Computed values

Formula	Space group	Case	Functional	Longest Ti bond length in the first coordination shell [Å]
TiSSe	I212121	-	DFT-PBEsol	2.386
TiOCl (titanium(III) oxychloride)	Pmmn	-2.25% [010] uniaxial strain	r²SCAN+D3(BJ)	2.096